First-principles data

When Ca substituting for Al at the (10-14) twin boundary in corundum Al2O3 (substituting on the most compressed Al site, charge -1, one solute atom per 0.67 nm²) is calculated with r²SCAN (remark: not checked against measurements; no finite-size charge correction; the two grains differ in potential), the solute segregation energy, referenced to a substitutional site in bulk Al2O3 (negative values favour segregation) is 0.50 eV.